the yttrium magnesium copper germanide Y3Mg3CuGe2 (P-62m) was studied in r²SCAN, where its absorption cross section per unit volume of a small sphere in water from 400 to 700 nm equals 15 μm²/μm³ and its absorption cross section per unit volume of a small sphere in water from 700 to 1350 nm equals 4.3 μm²/μm³.